compound; system; theory; remark; Eb = (E_slab + n E_atom − E_cluster/slab)/n [eV]
Ni_2 cluster on the clean α-Al2O3(0001) surface; lowest-energy structure found, unreacted with the surface; rev-vdW-DF2; "the same calculation in r2SCAN+rVV10 missed its lab check; the program warned about an electronic state; the flat form isn't level"; 2.75
Ni4 cluster adsorbed on monolayer MoS2; lowest-energy structure found, unreacted with the surface; rev-vdW-DF2; "the same calculation in r2SCAN+rVV10 missed its lab check; the program warned about an electronic state"; 3.52
a 2-atom Nb cluster on W(110); lowest form found, unreacted with the surface; PBEsol; "the same calculation in r2SCAN+rVV10 missed its lab check; the program warned about an electronic state"; 7.33
Mo_2/β-Si3N4(10-10) with surface NH2 and NH densities of 4.5 and 4.5 nm⁻², respectively; lowest-energy structure found, unreacted with the surface; HSE06+D3(BJ)//r2SCAN+rVV10; "the same calculation in r2SCAN+rVV10 missed its lab check; may include a change of the surface itself"; 2.27
supported Ta_6 cluster on bare m-HfO2(-111); lowest-energy structure found, unreacted with the surface; HSE06+D3(BJ)//r2SCAN+rVV10; the same calculation in r2SCAN+rVV10 missed its lab check; 5.93
Sn_2 cluster on the clean AlN(10-10) surface; lowest-energy structure found, unreacted with the surface; PBEsol; "the same calculation in r2SCAN+rVV10 missed its lab check; the program warned about an electronic state"; 3.24
Pt_5 on Ru(0001)-(2×2)-O (0.25 ML, hcp sites); lowest-energy structure found, unreacted with the surface; PBEsol; "the same calculation in r2SCAN+rVV10 missed its lab check; a larger cell may hold a lower, longer shape; rests on an intact structure that is metastable against reacting with the surface; the program warned about an electronic state"; 5.59
Ni_2 adsorbed on F-covered α-cristobalite SiO2(101) (4.9 F/nm²); lowest-energy structure found, unreacted with the surface; rev-vdW-DF2; "the same calculation in r2SCAN+rVV10 missed its lab check; rests on an intact structure that is metastable against reacting with the surface; the program warned about an electronic state; the flat form isn't level"; 1.57
Pt_2 cluster on the clean MgO(100) surface; lowest-energy structure found, unreacted with the surface; PBEsol; "the same calculation in r2SCAN+rVV10 missed its lab check; the program warned about an electronic state"; 3.32
a 2-atom Bi cluster on Si(100)-(2×1), with one H on each dimer atom; lowest form found, unreacted with the surface; r2SCAN+rVV10; this method missed its lab check; 1.27
Ta4 cluster adsorbed on monolayer WSe2; lowest-energy structure found, unreacted with the surface; HSE06+D3(BJ)//r2SCAN+rVV10; the same calculation in r2SCAN+rVV10 missed its lab check; 4.67
Sn_3 on bare β-Mo2N-type tetragonal W2N(001); lowest-energy structure found, unreacted with the surface; PBEsol; "the same calculation in r2SCAN+rVV10 missed its lab check; the program warned about an electronic state; the surface is metastable, as it has a lower form"; 4.65
adsorbed Pt cluster of size n = 6 on Ir(111); lowest-energy structure found, unreacted with the surface; PBEsol; "the same calculation in r2SCAN+rVV10 missed its lab check; a larger cell may hold a lower, longer shape; the program warned about an electronic state"; 5.99
Pt3 cluster adsorbed on monolayer WS2; lowest-energy structure found, unreacted with the surface; rev-vdW-DF2; "the same calculation in r2SCAN+rVV10 missed its lab check; the program warned about an electronic state"; 3.55
a 5-atom Pt cluster on Mo(110); lowest form found, unreacted with the surface; PBEsol; "the same calculation in r2SCAN+rVV10 missed its lab check; the program warned about an electronic state"; 7.11
a 4-atom Pt cluster on bare GaN(10-10); lowest form found, unreacted with the surface; rev-vdW-DF2; "the same calculation in r2SCAN+rVV10 missed its lab check; the program warned about an electronic state"; 4.70